Simulation summary

[LAK on r2SCAN geometries] amorphous multicomponent oxide with In, Ga and Zn cations in a mole ratio of 1:2:1, O atom (bonded to 3 In and 1 Zn; 3.56 Å from the defect) at interstitial H (charge -1; as a hydroxyl; nearest metals In at 2.5 Å, Zn at 2.6 Å, In at 2.7 Å, In at 2.7 Å and Zn at 2.8 Å) (remark: such values missed their lab check; a learned potential made the glass; it may ionize in a larger cell; metals trap two of the electrons, and in HSE06 such forms are almost never as stable as charge +1; includes a lasting rearrangement of the glass): C_Q (e²qQ/h) of ¹⁷O = 3.14 MHz
[r2SCAN] amorphous In-Ga oxide (In:Ga = 1:5), O atom (bonded to 3 Ga; 3.80 Å from the defect) at an O vacancy (charge 0; the missing O was bonded to 1 In and 2 Ga; nearest metals Ga at 1.6 Å, Ga at 2.1 Å, In at 2.2 Å, Ga at 3.0 Å and Ga at 3.3 Å) (remark: not checked against measurements; a learned potential made the glass; with the core hole its sign may differ): O 1s XPS binding energy shift (initial-state approximation) referenced to the mean of all O sites in the defect-free film = 0.09 eV, change in the atom's initial-state O 1s binding energy on introducing the defect = 0.21 eV
[rev-vdW-DF2] breakdown of Ir(CH2CHCH2)(CO)3* into Ir(CO)3* and CH2CHCH2* on an Ir(111) surface carrying a preadsorbed O layer of 7.4 atoms per nm², simulation cell of 1.61 nm² in the surface plane (remark: this method missed its lab check on clean surfaces' barriers; the barrier may be far too high, as the path may not begin at the reactant's lowest pose; a lower path, on which other bonds change too, may exist): ETS relative to the gas-phase reactant = -0.97 eV, transition-state energy relative to that on the clean surface, both referenced to the gas phase = 2.37 eV
[r2SCAN on HSE06 geometries] 4H-SiC, O–Mg defect pair (O_i–Mg_Si), 4H polytype, charge -1, spin 1/2, on the quasi-cubic site of Si, about Cs symmetry, nucleus: O with 1 C at 1.35 Å, 1 Si at 1.63 Å and 1 Mg at 1.94 Å, part of the defect, 1.35 Å from the atom with the most spin (remark: in a test radical the isotropic part was over 25% off the all-electron value): ¹⁷O Fermi contact term = -35.4 MHz, anisotropic ¹⁷O hyperfine coupling constant b (A∥ = a + 2b) = -16.0 MHz
[rev-vdW-DF2 on r2SCAN+rVV10 geometries] organosilicate glass (SiCOH) with CH3/Si = 1/3 (Si30C10O55H30 model), reaction Si-O + CH3OH → Si-OCH3 + H-O of one molecule with one Si-O bond, mean value for 3 representative bonds (remark: barely checked against measurements; the glass is a bond-switching model; probably about 0.2 eV too low, to judge by coupled cluster on molecules): barrier height ΔE‡ relative to the infinitely separated molecule and glass = 1.39 eV, barrier height from the molecule's lowest-energy configuration adjacent to the bond = 1.59 eV
[harmonic transition-state theory on r2SCAN+rVV10//rev-vdW-DF2] reaction Ti(CH3CH(CH3)O)3* → Ti(CH3CH(CH3)O)2* + CH3CH(CH3)O* on Si/Ti-terminated C54-TiSi2(131) (axes a < b < c) (remark: the same calculation in rev-vdW-DF2 missed its lab check on barriers; the barrier may be too low, as DFT didn't follow the whole path): log10 of the forward rate coefficient in s⁻¹ at 200 °C = -2.8, log10 of the forward rate coefficient in s⁻¹ at 300 °C = -0.1, log10 of the forward rate coefficient in s⁻¹ at 400 °C = 1.8, log10 of the reverse reaction rate per site in s⁻¹ at unit coverages and 300 °C = 2.0
[HSE06] SiO2/Si(001) (model 3), O atom (bonded to 2 Si at 1.60 to 1.63 Å with an angle of 154°; 4.2 Å from the defect's centre; 0.3 Å into the amorphous SiO2 from the interface) at a Si vacancy with added 3 H (charge -1; 3.3 Å into the Si from the interface) in a stack (remark: one small model of the interface): net charge on O from ground-state IAO population analysis = -0.91 e
[PBEsol + non-self-consistent spin-orbit coupling on rescaled r2SCAN geometries] W2N [I41/amd], freestanding 0.38-nm-thick (101)-oriented thin film, T = 300 K, J ∥ [010], thickness 6 atomic layers, W outermost on both faces, cuts 0.94 Å above the N/W layer beneath (remark: not checked against measurements): conductance per unit width in the ballistic limit (Fermi energy shifted by -0.2 eV) = 2.73 G₀/nm, conductance per unit width in the ballistic limit (Fermi energy shifted by -0.1 eV) = 2.64 G₀/nm, conductance per unit width in the ballistic limit (Fermi energy shifted by +0.1 eV) = 3.47 G₀/nm, conductance per unit width in the ballistic limit (Fermi energy shifted by +0.2 eV) = 3.33 G₀/nm
[HSE06 on r2SCAN geometries] amorphous multicomponent oxide with In, Ga and Zn cations in a mole ratio of 2:3:1, O atom (bonded to 1 In and 2 Ga; 3.79 Å from the defect) at an O vacancy holding one H (charge -1; as H on metal; the missing O was bonded to 1 In and 2 Ga; nearest metals In at 1.8 Å, Ga at 1.8 Å, Ga at 2.4 Å, Zn at 2.8 Å and In at 2.9 Å) (remark: such values missed their lab check; a learned potential made the glass; metals trap two of the electrons, and in HSE06 such forms are almost never as stable as charge +1): C_Q (e²qQ/h) of ¹⁷O = 6.08 MHz
[HSE06-D3(BJ)//r2SCAN+rVV10 with a ωB97M-V cluster correction] Ge(110):H, reaction CH3(g) + H* → CH4(g) (abstraction by a radical) at a surface Ge atom, 1.36 nm² slab cell (remark: r2SCAN+rVV10 missed its lab check on barriers; no saddle was found): energetic span δE, max(Ej − Ei) with state j after state i, desorption included = 0.11 eV
[RPBE//r2SCAN+rVV10] initially bare (1-102) surface of α-Al2O3 after O → 2 Br exchange at 1.6 O sites per nm², lateral cell area of 1.22 nm² (remark: a rebuilt layer, which a real surface needn't reach): change in vacuum level on surface modification, aligned to the potential in the slab interior = 0.77 eV
[r2SCAN+rVV10] (101) surface of α-cristobalite SiO2 with 4.9 Q³ silanols/nm², gain peak (mostly the N-H stretch of NH bonded to C and Hf) in the infrared difference spectrum (after less before, reacting groups only, field normal to the surface, 20 cm-1 line width) of the step O-HfCl3* + MeNH2 → O-HfCl2(NHMe)* + HCl (earlier: HfCl4 binds at O-H and loses Cl as HCl), lateral cell size 1.6 nm² (remark: not checked against measurements; the product may have lower forms): height-matched single-line IR intensity gained per simulation cell = 4.3 km/mol